Simulation summary

r²SCAN+rVV10 gives triclinic C₁₆H₁₄MnN₃O₄ (space group P1̄, triclinic) a N 2p orbital occupancy per atom of 3.5, a DOS-weighted average of E − E_VBM over occupied N 2p states of -5.46 eV, a H 1s orbital occupancy per atom of 0.7, a DOS-weighted average of E − E_VBM over occupied H 1s states of -6.16 eV, a Mn 3d orbital occupancy per atom of 5.8 and a DOS-weighted average of E − E_VBM over occupied Mn 3d states of -1.77 eV.

r²SCAN+rVV10 gives AgCuRe2O8 (space group C2/m) an O 2p orbital occupancy per atom of 4.7 and a DOS-weighted average of E − E_VBM over occupied O 2p states of -5.35 eV.

r2SCAN meta-GGA gives tetragonal Co2 Hf1 Ir2 Zn2 Zr1 (space group P4̄m2, tetragonal) a Hf 5d orbital occupancy per atom of 3.3, a hafnium 5d band centre (filled states only, Fermi level at zero) of -2.85 eV, a Zr 4d orbital occupancy per atom of 3.3, a zirconium 4d band centre (filled states only, Fermi level at zero) of -2.75 eV, a Co 3d orbital occupancy per atom of 7.9 and a cobalt 3d band centre (filled states only, Fermi level at zero) of -1.74 eV.

r2SCAN meta-GGA predicts that rhombohedral rubidium protactinium uranium oxide Rb₂PaU₃O₁₂ (space group R3̄m, rhombohedral) has a Rb 4p orbital occupancy per atom of 6.0, a rubidium 4p band centre (filled states only, Fermi level at zero) of -11.71 eV, a Pa 6d orbital occupancy per atom of 1.5, a protactinium 6d band centre (filled states only, Fermi level at zero) of -4.87 eV, a Pa 5f orbital occupancy per atom of 1.5 and a protactinium 5f band centre (filled states only, Fermi level at zero) of -3.61 eV.